cadmium diarsenide (CdAs₂) (I4₁22), +3% biaxial strain in the (001) plane
functional: r²SCAN
frequency of the lowest Γ-point optical mode (negative values denote imaginary frequencies): 52.11 cm⁻¹

S1 Se1 Te6 Ti2 W2 (Pm)
functional: rev-vdW-DF2
density: 7.467 g cm⁻³
average nearest-neighbor distance: 2.615 angstrom
lattice constant a: 6.111 angstrom
lattice parameter b: 3.519 angstrom
c: 13.87 angstrom
conventional-cell β: 91.81 degrees

nickel disilicide (NiSi₂) (Fm3̄m)
functional: LDA
density of states at the Fermi energy: 0.307 states/eV per atom

Hg1 S2 Zn1 (P3m1)
functional: MACE-MPA-0 (machine-learned potential)
frequency of the lowest Γ-point optical mode (negative values denote imaginary frequencies): 46.24 cm⁻¹

Mg4 S1 Se2 Te1 (P3m1)
functional: PBE
single-crystal elastic constant C13: 30.88 GPa
single-crystal elastic constant C33: 66.36 GPa
single-crystal elastic constant C44: 13.46 GPa
Voigt-Reuss-Hill Poisson ratio ν_VRH: 0.344
speed of sound (longitudinal, polycrystalline): 4.515 km s⁻¹
polycrystalline transverse sound velocity: 2.201 km s⁻¹

MnFeCo3Pd3 (Pmmm)
functional: LDA
max. atomic spin moment ms: 2.868 μ_B

Ag1 Li2 Sn2 (I4₁/amd)
functional: PBEsol+D3
remark: doubtful: it includes the strain energy of another functional's geometry
E_form: -0.34 eV per atom

Hg1 Mg1 Se1 Te1 (R3m), +2.25% shear strain between [11-20] and [0001]
functional: PBEsol
average nearest-neighbor distance: 2.675 angstrom
shortest Hg–neighbor distance in the first coordination shell: 2.675 angstrom
first-shell Hg bond distance (max.): 2.778 angstrom

magnesium manganite (MgMn₂O₄) (I4₁/a)
functional: LAK
remark: not the ground state
max. atomic spin moment ms: 3.743 μ_B

Ca3 P1 Sb1 (Pmm2), -0.75% biaxial strain in the (010) plane
functional: PET-MAD-S 1.6 (machine-learned potential)
remark: without LO-TO splitting
maximum zone-center phonon frequency (no LO-TO splitting): 282 cm⁻¹

HT-clinoenstatite magnesium metasilicate, +1% biaxial strain in the (010) plane
functional: PBE
calculated Eg (direct): 4.642 eV
experimental value: unstrained MgSiO3 (enstatite, Pbca): band gap = 8.8 eV (300 K, normal-incidence specular reflectance)

Au4 In7 Sb1 (Amm2), +3% uniaxial strain along [010]
functional: vdW-DF2
N(E) within ~0.4 eV of EF: 0.333 states/eV per atom

Re3 Te8 W1 (Imm2)
functional: rev-vdW-DF2
N(E) within ~0.4 eV of EF: 0.523 states/eV per atom

orthorhombic ruthenium diboride, +2% uniaxial strain along [001], other dimensions held
functional: PBEsol
N(E) within ~0.2 eV of EF: 0.219 states/eV per atom
E_strain: 7.865 meV atom⁻¹
axial stress under uniaxial loading (tensile positive): 13.78 GPa

Mn3 Sn2 V3 (Pm), at 5 GPa
functional: PBEsol
net magnetization: 0.42 μ_B/atom

Pt1 S4 Se2 Sn2 (P3m1), at 3 GPa
functional: optB88-vdW
atomic volume: 21.5 Å³ per atom